crystal & case & functional & remark & ¹¹⁵In NMR quadrupolar coupling parameter C_Q [MHz] \\
\hline
amorphous In2O3 & In atom (bonded to 5 O; 3.67 Å from the defect) at interstitial H (charge -1; as a hydroxyl; nearest metals In at 2.9 Å, In at 2.9 Å, In at 2.9 Å, In at 3.0 Å and In at 3.0 Å) & LAK on r²SCAN geometries & such values missed their lab check, which had only other elements; a learned potential made the glass; it may ionize in a larger cell; metals trap two of the electrons, and in HSE06 such forms are almost never as stable as charge +1; includes a lasting rearrangement of the glass & 118 \\
a-InGaZnO$_{4}$ (cooling rate 270 K/ps) & In atom (bonded to 4 O at 2.03 to 2.12 Å), no defects, quench #7 & r²SCAN with semicore states & such values missed their lab check, which had only other elements; a learned potential made the glass & 214 \\